(100)-oriented CGe$_2$Si$_5$ surface in I-4, no. 82, 13.2 Å film by SCAN (remark: doubtful: it includes the strain energy of another functional's geometry) -> surface energy per unit area 1.6 J m⁻²